## Mg2O4Si (space group P-3m1, trigonal), (0001) biaxial strain, ε_∥ = +3%, ε_⊥ = 0
AM05 results
mean electronic relative permittivity: 2.800
long-wavelength refractive index (mean over directions): 1.673
birefringence (extraordinary less ordinary index): 0.017
experimental value: unstrained Mg2O4Si (forsterite, Pnma): refractive index 1.63 (at 589 nm, single value), size of the birefringence 0.035 (at 589 nm, gamma minus alpha)

## Mg2S5TeZn4 (space group P3, trigonal)
SOGGA results
mean electronic relative permittivity: 5.832
long-wavelength refractive index (mean over directions): 2.415
birefringence (extraordinary less ordinary index): -0.006

## CaWO4 (space group I41/a)
LDA results
mean electronic relative permittivity: 4.085
long-wavelength refractive index (mean over directions): 2.021
birefringence (extraordinary less ordinary index): 0.024
experimental value: electronic permittivity 3.4 (in the basal plane), refractive index 1.92 (scheelite, at 589 nm, mean index), size of the birefringence 0.016 (scheelite, at 589 nm, natural)

## CaFO (space group C2/m, monoclinic)
LDA results
mean electronic relative permittivity: 2.752
long-wavelength refractive index (mean over directions): 1.659

## CsF6GeLi (space group P312, trigonal)
LDA results
mean electronic relative permittivity: 1.997
long-wavelength refractive index (mean over directions): 1.413
birefringence (extraordinary less ordinary index): 0.015

## Ba2FN (space group R-3m, rhombohedral), at p = 2 GPa
GGA-PBEsol results
remark: doubtful
mean electronic relative permittivity: 5.474
long-wavelength refractive index (mean over directions): 2.340

## GaO4Sb (space group P2/c, monoclinic)
GGA-PBEsol results
mean electronic relative permittivity: 4.777
long-wavelength refractive index (mean over directions): 2.186

## Be4O3Se (space group P-43m, cubic)
r2SCAN+D4 results
mean electronic relative permittivity: 3.874
long-wavelength refractive index (mean over directions): 1.968
birefringence (extraordinary less ordinary index): 0.000

## BeNNa (space group P63/mmc, hexagonal)
AK13 results
mean electronic relative permittivity: 3.781
long-wavelength refractive index (mean over directions): 1.944

## Mg2N4SiSn (space group I-42m, tetragonal), ε_[100] = -4.5%, uniaxial
LDA results
mean electronic relative permittivity: 5.283
long-wavelength refractive index (mean over directions): 2.299

## Ca3N3Ta (space group Cmcm, orthorhombic)
GGA-PBEsol results
remark: doubtful
mean electronic relative permittivity: 10.40
long-wavelength refractive index (mean over directions): 3.224

## BeAg2GeS4 (space group I-42m)
GGA-PBEsol results
remark: doubtful
mean electronic relative permittivity: 8.027
long-wavelength refractive index (mean over directions): 2.833

## Ag2ScInS4 (space group I-4)
GGA-PBEsol results
mean electronic relative permittivity: 7.161
long-wavelength refractive index (mean over directions): 2.676

## BaI6RbSrTl (space group R3, rhombohedral)
GGA-PBEsol results
mean electronic relative permittivity: 3.555
long-wavelength refractive index (mean over directions): 1.885
birefringence (extraordinary less ordinary index): -0.024

## SrCaTi2N4 (space group P4mm)
GGA-PBEsol results
remark: doubtful
mean electronic relative permittivity: 10.53
long-wavelength refractive index (mean over directions): 3.246

## PbAg2SiSTe3 (space group Cm)
GGA-PBEsol results
remark: doubtful
mean electronic relative permittivity: 13.05
long-wavelength refractive index (mean over directions): 3.612